{"compound": "initially bare Si(100), with buckled dimers (p(2×2)), then modified (added F: 10.2 per nm²)", "system": "recoil ejection of SiF2 from the surface, kick along the outward normal to the group SiF2 as a whole, which has 2 Si-Si bonds to the surface and whose Si lies 1.49 Å below the highest atom, 1.18 nm² cell at 0 K", "method": "r²SCAN", "remark": "Bader's method divides the host's own bonds unreliably", "net Bader charge of the kicked silicon atom prior to recoil [e]": 1.54, "average Bader charge on the bonded Si neighbours prior to recoil [e]": 0.00}